DFT results

Formula  Space group  Case  Method  Remark  Result  experiment
SrCuAg  P6̄m2, no. 187  -  DFT-r2SCAN  -  density 5.887 g cm⁻³; nearest-neighbor distance averaged over all atoms 2.843 Å; cell length a 4.504 Å; c lattice constant 4.159 Å; Cu-site bond length averaged over the 3 nearest neighbours 2.600 Å  -
BaCaAuAs  F-43m  -  DFT-r2SCAN  -  orientationally averaged effective hole mass (harmonic average) 0.267 mₑ  -
In2Al2P3As  R3m  +3% biaxial strain in the (0001) plane  DFT-HSE06  without LO-TO splitting  highest phonon wavenumber at q = 0 (without LO–TO splitting) 437 cm-1  -
MgPrZn  P6̄2m, no. 189  -  DFT-PBEsol  -  density of states within about 0.2 eV of the Fermi energy 3.203 states/eV per atom; spin polarisation of the electronic states near the Fermi level 69.62 %; maximum site-projected spin moment 2.184 Bohr magnetons  -
GeSi₅C₂  Pmm2, no. 25  +2.4% strain applied along the [100] axis  DFT-r2SCAN  -  lowest Γ-point phonon frequency excluding acoustic modes (imaginary reported as negative) 111.6 cm-1  -
CdZnTe₂  Pmm2, no. 25  +1% isotropic strain within the (001) plane  GW (G0W0 from r2SCAN)  -  calculated smallest valence-to-conduction band gap at the same k-point 1.883 eV  -
MgLaCu₂  Fm3̄m, no. 225  +3.6% isotropic strain within the (111) plane  r2SCAN+SOC  -  volume 21.1 A^3/atom  -
L21 MnCo₂Al  -  +1.6% isotropic strain within the (001) plane  r2SCAN-L  -  magnetization M 1.01 μB per atom  unstrained MnCo2Al (L2_1 Heusler, Fm-3m): saturation moment per atom = 1.01 μB
Ga₂InAsSb₂  Imm2, no. 44  +4.5% strain applied along the [001] axis  PET-MAD-S 1.6 (machine-learned potential)  -  volume 29.2 A^3/atom  -
ScAlN₂  R3m, no. 160  +1% strain applied along the [0001] axis  GLLB-SC  -  calculated energy band gap 5.49 eV  -
InGa₃N₃As  P3m1, no. 156  in the unit cell of InAl₃N₃As  DFT-HSE06  -  density of states within about 0.2 eV of the Fermi energy 0.058 states/eV per atom  -
Cd₂AsI  I4̄2d, no. 122  P = 3 GPa  CAM-B3LYP  -  volume 32.0 A^3/atom  -
CdInPSe  R3m  -  DFT-HSE06  -  calculated smallest valence-to-conduction band gap at the same k-point 1.327 eV  -
RaNiBr₆  R3̄m, no. 166  -  DFT-HSE06  doubtful  calculated smallest valence-to-conduction band gap at the same k-point 0.709 eV  -
MnNi3S4  P-43m  -1.5% biaxial strain in the (110) plane  v2-sregTM  -  density of states within about 0.2 eV of the Fermi energy 0.553 states/eV per atom  -
hcp cobalt  P6₃/mmc, no. 194  +1.5% shear deformation between [11̄00] and [0001]  DFT-HSE06  doubtful: it relaxed to a cell whose proportions differ from the given one's by over 8%  density of states within about 0.2 eV of the Fermi energy 0.679 states/eV per atom; spin polarisation of the electronic states near the Fermi level -67.93 %; maximum site-projected spin moment 2.232 Bohr magnetons; E(ε) − E(0) -0.182 meV atom⁻¹; shear stress -0.210 GPa  unstrained Co (P63/mmc): ordered moment = 1.72 μB (for Co, 0 K, neutron diffraction)
Ag3VS2Te2  Cmm2  -  DFT-PBEsol  doubtful  average electronic part of the relative permittivity 8.262; average κL at room temperature 2.155 W m-1 K-1; mean κ_lat of the monoisotopic crystal at room temperature 2.164 W m-1 K-1; polarization-averaged long-wavelength refractive index 2.874  -
Cd2Hg3Zn3Te8  P3m1  -  DFT-HSE06  -  calculated smallest valence-to-conduction band gap at the same k-point 0.772 eV  -
HfNi₃Zn₄  I4/mmm, no. 139  -  DFT-HSE06  without LO-TO splitting  highest phonon wavenumber at q = 0 (without LO–TO splitting) 269 cm-1  -
Ag₂CdVTe₄  I4̄2m, no. 121  -1% strain applied along the [001] axis  DFT (LDA)  -  density of states within about 0.2 eV of the Fermi energy 0.416 states/eV per atom; spin polarisation of the electronic states near the Fermi level 96.80 %; maximum site-projected spin moment 1.152 Bohr magnetons  -
GeTiO₄  Cc, no. 9  -  DFT-HSE06  -  lowest Γ-point phonon frequency excluding acoustic modes (imaginary reported as negative) 12.39 cm-1  -
Mg5NbO6  C2/m  -  MACE-MPA-0 (machine-learned potential)  -  lowest Γ-point phonon frequency excluding acoustic modes (imaginary reported as negative) 159.7 cm-1  -
fluorite-type cobalt disilicide  -  +4.5% shear deformation between [110] and [001]  DFT-PBEsol  -  lowest Γ-point phonon frequency excluding acoustic modes (imaginary reported as negative) 329.2 cm-1  -
CsRbNaAlH₆  F4̄3m, no. 216  -1% isotropic strain within the (001) plane  DFT-HSE06  -  calculated energy band gap 3.23 eV  -